Simulation summary

compound  system  method  calculated energy band gap [eV]
CaNi2Ga2  (100) film, about 8 Å thick, with Sr for the outermost Ca  HSE  0.00